Simulation summary

crystal, space group, system, functional, remark, result, experiment
Pb₂MgSe₂Te, "P3̄m1, #164", uniaxially strained by +1.6% along [0001], PBEsol, -, lowest q = 0 optical phonon frequency ν_opt (minus sign if imaginary) 50.57 cm-1, -
Zn₅SSe₃Te, "Imm2, #44", -, PBE, -, lowest q = 0 optical phonon frequency ν_opt (minus sign if imaginary) 46.47 cm-1, -
cubic perovskite PbMoO3, Pm-3m, at 2 GPa, PBE, -, lowest q = 0 optical phonon frequency ν_opt (minus sign if imaginary) 73.05 cm-1, -
Sn₂SO₅, "C2/m, #12", -, PBEsol, -, lowest q = 0 optical phonon frequency ν_opt (minus sign if imaginary) 45.55 cm-1, -
BN, Fmm2, -1% uniaxial strain along [010], r2SCAN+rVV10, -, lowest q = 0 optical phonon frequency ν_opt (minus sign if imaginary) 763.0 cm-1, -
CuAu-ordered copper indium diselenide, -, -, r2SCAN, -, lowest q = 0 optical phonon frequency ν_opt (minus sign if imaginary) 39.40 cm-1, -
ordered MoS₁.₇₅Se₀.₂₅, "P3m1, #156", -, GFN1-xTB (tight binding), doubtful: it relaxed to a cell whose proportions differ from the given one's by over 8%, lowest q = 0 optical phonon frequency ν_opt (minus sign if imaginary) 14.88 cm-1, -
WMoN2, R3, -, PBEsol, -, lowest q = 0 optical phonon frequency ν_opt (minus sign if imaginary) 129.3 cm-1, -
ordered Si₀.₅Ge₀.₅, "P6₃/mmc, #194", -, Tersoff (force field), -, lowest q = 0 optical phonon frequency ν_opt (minus sign if imaginary) 76.73 cm-1, -
La2O3, P-3m1, on the lattice of Y2O3, PBEsol, -, lowest q = 0 optical phonon frequency ν_opt (minus sign if imaginary) 129.7 cm-1; mean clamped-ion dielectric constant 5.193; long-wavelength index of refraction (isotropic average) 2.279; refractive index difference ne − no 0.000, "unstrained La2O3 (phase not stated): refractive index = 1.88 (at 525 nm, approximate, for 500-550 nm)"
SnSiO4, Cmmm, at 2 GPa, PBE, -, lowest q = 0 optical phonon frequency ν_opt (minus sign if imaginary) 137.2 cm-1, -
Mo₆NiSe₈, "R3̄, #148", -, MACE-MPA-0 (machine-learned potential), -, lowest q = 0 optical phonon frequency ν_opt (minus sign if imaginary) -100.2 cm-1, -
Mo₆NiS₈, "R3̄, #148", -, SevenNet-l3i5 (machine-learned potential), -, lowest q = 0 optical phonon frequency ν_opt (minus sign if imaginary) -110.6 cm-1, -
L10 CuNi, -, uniaxially strained by +3% along [100], PBEsol, -, lowest q = 0 optical phonon frequency ν_opt (minus sign if imaginary) 206.8 cm-1, -
ZnSnCl₆, -, "nanosheet, in the ZnGeCl₆ lattice", PBEsol, -, lowest q = 0 optical phonon frequency ν_opt (minus sign if imaginary) 70.53 cm-1, -
NiInSn, "F4̄3m, #216", -, PET-OMat-S (machine-learned potential), -, lowest q = 0 optical phonon frequency ν_opt (minus sign if imaginary) 133.4 cm-1, -
B2NP, P3m1, -, PET-OMat-S (machine-learned potential), -, lowest q = 0 optical phonon frequency ν_opt (minus sign if imaginary) 265.6 cm-1, -
La₂RuAlO₆, "P4/mmm, #123", -, MACE-MPA-0 (machine-learned potential), -, lowest q = 0 optical phonon frequency ν_opt (minus sign if imaginary) 18.16 cm-1, -
defect chalcopyrite zinc indium selenide, -, -, PBE, -, lowest q = 0 optical phonon frequency ν_opt (minus sign if imaginary) 65.29 cm-1, -
Ni9GaAl2, P4/mmm, -, SevenNet-l3i5 (machine-learned potential), -, lowest q = 0 optical phonon frequency ν_opt (minus sign if imaginary) 98.98 cm-1, -
Li2ZnTiO4, P-6m2, -, PET-OMat-S (machine-learned potential), -, lowest q = 0 optical phonon frequency ν_opt (minus sign if imaginary) 37.19 cm-1, -
Cu₃TeS₃Cl, "R3m, #160", (0001) in-plane biaxial strain of +3%, PBEsol, -, lowest q = 0 optical phonon frequency ν_opt (minus sign if imaginary) 61.50 cm-1, -
Au₂Ag₇Sn₃, "Amm2, #38", -, PET-OMAD-S (machine-learned potential), -, lowest q = 0 optical phonon frequency ν_opt (minus sign if imaginary) 24.41 cm-1, -
CuAu₃, "Pm3̄m, #221", -, PBE, -, lowest q = 0 optical phonon frequency ν_opt (minus sign if imaginary) 78.05 cm-1, -
cubic lanthanum aluminate, "Pm3̄m, #221", "+2% equibiaxial strain in (001), other strain components zero", optB86b-vdW, -, lowest q = 0 optical phonon frequency ν_opt (minus sign if imaginary) 122.5 cm-1, -
In5ScN6, P31m, -, PET-MAD-S 1.6 (machine-learned potential), -, lowest q = 0 optical phonon frequency ν_opt (minus sign if imaginary) 94.49 cm-1, -
alpha-beryllium bromide, -, uniaxially strained by -2.4% along [001], PBE+D3(BJ), -, lowest q = 0 optical phonon frequency ν_opt (minus sign if imaginary) 49.32 cm-1; mean clamped-ion dielectric constant 3.144; long-wavelength index of refraction (isotropic average) 1.773, -
Cu₂ScGaO₄, "P3̄m1, #164", -, PBE, -, lowest q = 0 optical phonon frequency ν_opt (minus sign if imaginary) 51.74 cm-1; mean clamped-ion dielectric constant 5.904, -
MoAg, "Cmmm, #65", -, PBEsol, -, lowest q = 0 optical phonon frequency ν_opt (minus sign if imaginary) 71.71 cm-1, -
CuSn5O6, Cm, -, MACE-MPA-0 (machine-learned potential), -, lowest q = 0 optical phonon frequency ν_opt (minus sign if imaginary) 38.22 cm-1, -
LaRu3Si2, P6/mmm, -1.5% uniaxial strain along [0001], MACE-MPA-0 (machine-learned potential), -, lowest q = 0 optical phonon frequency ν_opt (minus sign if imaginary) 63.98 cm-1, -
VSe2, P-3m1, -, LDA, not the ground state, lowest q = 0 optical phonon frequency ν_opt (minus sign if imaginary) 153.6 cm-1, -